DFT results

Formula, Functional, Remark, Interfacial energy of the grain boundary [J/m^2]
the Σ7 (321)[-111] symmetric tilt grain boundary in fcc Ag, PBEsol, the same calculation in r2SCAN missed its lab check, 0.647
Σ3 (110)/(114)[1-10] asymmetric tilt grain boundary in fluorite CoSi2, PBEsol, not checked against measurements; may include another fault beside the boundary; a lower structure may exist; may depend on the cell's size, 1.067